* orthorhombic HfCoAs in Pnma: r2SCAN lattice constant a 6.431 Å, lattice constant b 3.797 Å, lattice constant c 7.194 Å